Calculated properties

At the DFT (LDA) level, CeOTe [F-43m] shows a reciprocal of the direction-averaged inverse hole effective mass of 1.187 m_e.

At the DFT (LDA) level, monoclinic Na2H2OS [No. 6] shows a ΔEf of -1.12 eV/atom.

At the GFN1-xTB (tight binding) level, SnSi3Ge4 [R3m] shows a V/N of 24.2 Å3/atom.

According to r2SCAN+rVV10, tetragonal PbCaTi2O6 [No. 123] has a V/N of 11.7 Å3/atom.

At the DFT (r2SCAN) level, Ge [Ia-3] (+3% biaxial strain in the (110) plane, other dimensions held) shows a calculated band gap of 0.00 eV.

According to DFT-PBEsol, Mo3Pt [Pm-3m] (remark: doubtful) has an avg. Fermi velocity vF of 6.034 10⁵ m/s.

At the DFT-PBE level, tetragonal GeSiO4 [No. 82] (-2% uniaxial strain along [100]) shows an effective mass of electrons of 0.56 m_e.

At the DFT-PBE level, monoclinic Sc5Al3N8 [No. 6] (-1.6% biaxial strain in the (001) plane) shows a V/N of 10.1 Å3/atom.

According to DFT (r2SCAN), rhombohedral ZrTi2MoN4 [No. 160] has a calculated band gap of 0.00 eV.

At the MACE-MPA-0 (machine-learned potential) level, monoclinic La4O3Se3 [No. 10] shows a min. optical phonon freq. at Γ (imag. as negative) of -130.3 1/cm.

According to rev-vdW-DF2, monoclinic SnWS2Se2 [No. 10] (at 4 GPa) has a V/N of 20.6 Å3/atom.

At the DFT-PBEsol level, rhombohedral Ag2TiWO6 [No. 146] (at 6 GPa) shows a calculated minimum vertical band gap of 2.062 eV.